the reaction HI* → H* + I* on Ru(0001) precovered with 1.9 (EtCp) per nm², 1.59 nm² cell
functional: optB88-vdW//rev-vdW-DF2
remark: the same calculation in rev-vdW-DF2 missed its lab check on clean surfaces' barriers
activation barrier from the adsorbed reactant: 0.17 eV
reverse activation barrier from the separately adsorbed products: 2.48 eV

CO* dissociation to C* and O* on Ir(111) at a precoverage of 3.9 CO nm⁻², lateral cell area: 1.03 nm²
functional: optB88-vdW//rev-vdW-DF2
remark: the same calculation in rev-vdW-DF2 missed its lab check on clean surfaces' barriers
activation barrier from the adsorbed reactant: 3.26 eV
reverse activation barrier from the separately adsorbed products: 1.96 eV
energy of the transition state relative to the gas-phase reactant: 1.38 eV
energy of the transition state less that on the clean surface, both relative to the gas: 0.28 eV

the reaction CCCHO* → CHCC* + O* on Rh(100)
functional: rev-vdW-DF2
remark: this method missed its lab check
activation barrier from the adsorbed reactant: 1.27 eV

reaction Ru(Me-amd)2(CO)2* → Ru(CH3NC(CH3)NCH2)(Me-amd)(CO)2* + H* on Al-terminated RuAl(100) precovered with 22.3 Ru per nm², 1.61 nm² cell, Me-amd: N,N'-dimethylacetamidinate
functional: rev-vdW-DF2
remark: this method missed its lab check on clean surfaces' barriers; an adsorbed state may be short-lived; the search may have missed a lower arrangement of the layer
activation barrier from the adsorbed reactant: 0.55 eV

the reaction Cu(hfac)(cod)* → Cu(cyclo[CCH2CH2CHCHCH2CH2CH])(hfac)* + H* on Al-terminated θ-CuAl2(001), cod: 1,5-cyclooctadiene, hfac: hexafluoroacetylacetonate
functional: r2SCAN+rVV10//rev-vdW-DF2
remark: the same calculation in rev-vdW-DF2 missed its lab check; a bond is so stretched that an adsorbate may be little more than its pieces; a lower path, on which other bonds change too, may exist; it probably has a faster way to split
activation barrier from the adsorbed reactant: 1.46 eV

the reaction MoCp2Cl2* → Mo(cyclo[CCHCHCHCH])CpCl2* + H* on Mo(110) precovered with 1.7 (Cp) per nm², 1.75 nm² cell
functional: r2SCAN+rVV10//rev-vdW-DF2
remark: the same calculation in rev-vdW-DF2 missed its lab check on clean surfaces' barriers; an adsorbed state may be short-lived; the barrier may be too low, as DFT didn't follow the whole path
activation barrier from the adsorbed reactant: 0.45 eV

C–H bond cleavage in adsorbed cyclopentadienyl to give cyclo[CCHCHCHCH]* + H* on Si/Ti-terminated Ti5Si3(0001)
functional: optB88-vdW//rev-vdW-DF2
remark: the same calculation in rev-vdW-DF2 missed its lab check; the program warned about an electronic state
activation barrier from the adsorbed reactant: 0.82 eV

elementary step Ni(CH2CHCH2)2* → Ni(CH2CHCH2)* + CH2CHCH2* on NiSi(111) (Ni/Si termination) precovered with 1.7 CH2CHCH2 per nm², lateral cell area: 1.16 nm²
functional: optB88-vdW//rev-vdW-DF2
remark: the same calculation in rev-vdW-DF2 missed its lab check on clean surfaces' barriers; the layer rearranges into a higher form than its reference, and a lower one may exist
activation barrier from the adsorbed reactant: 0.13 eV
energy of the transition state relative to the gas-phase reactant: -2.03 eV